Computed values

Q: What does r²SCAN shifted to the HSE06 gap give for NaPrTiO4 [P4/nmm] (remark: 4f levels left out)?
A: The onset of direct absorption at 1 per μm is 4.54 eV, the calculated onset above band gap is 0.27 eV, the onset of direct absorption at 10 per μm is 5.66 eV, the direct absorption at 589 nm is 0.00 per μm and the efficiency of an ideal solar cell 0.5 μm thick by direct absorption is 0.0 %.

Q: What does r2SCAN meta-GGA give for Mn6FeRu [Cmmm]?
A: The reflectance (450 nm) is 56 %, the reflectance (550 nm) is 59 %, the reflectance (633 nm) is 56 % and the reflectance (650 nm) is 56 %.

Task: estimate the r2SCAN meta-GGA result for LaPd2SnSb [P4/nmm].
Answer: electrons per atom (filled shells, Sn 5s) 1.4, band centre from the Fermi level (filled shells, Sn 5s) -7.69 eV, electrons per atom (filled shells, Sn 5p) 2.8, band centre from the Fermi level (filled shells, Sn 5p) -2.66 eV, electrons per atom (filled shells, Sb 5s) 1.6 and band centre from the Fermi level (filled shells, Sb 5s) -9.67 eV

Task: estimate the r2SCAN meta-GGA result for La10Ga3Ge3 [P-62m].
Answer: volume 31.2 Å³/atom

Q: What does r2SCAN meta-GGA give for MoMnGaC [P-6m2]?
A: The resistivity times mean free path along worst axis is 24.7 ×10⁻¹⁶ Ω m².

Q: What does r²SCAN+U give for Na2MnGa2O6 [C2/m]?
A: The hole mass (along b) is 1.5 m_e, the hole mass (at 6° from [101]) is 3.6 m_e and the hole mass (at 12° from [10−1]) is 9.3 m_e.

Q: What does r2SCAN meta-GGA give for YFeAl [Imma]?
A: The mean Bader charge (Y) is 1.43 e, the mean Bader charge (Fe) is -1.00 e and the mean Bader charge (Al) is -0.43 e.

Q: What does r²SCAN+rVV10 give for In2GePo [I-42d]?
A: The formation energy is -0.12 eV/atom.